At the DFT (r2SCAN) level, the 119Sn Mössbauer spectrum of hexagonal SrPd6Sn4 [P-6m2] shows a mean isomer shift against CaSnO3 or SnO2 of 1.78 mm/s. According to DFT (r2SCAN), the 119Sn Mössbauer spectrum of hexagonal Y3Co8Sn4 [P63mc] has a mean isomer shift against CaSnO3 or SnO2 of 1.53 mm/s. At the DFT (r2SCAN) level, the 119Sn Mössbauer spectrum of orthorhombic Sr3In8Sn3 [Immm] shows a mean isomer shift against CaSnO3 or SnO2 of 2.67 mm/s. According to DFT (r2SCAN), the 119Sn Mössbauer spectrum of triclinic Na2SnGe2O6(OH)2 [P-1] has a mean isomer shift against CaSnO3 or SnO2 of 0.02 mm/s.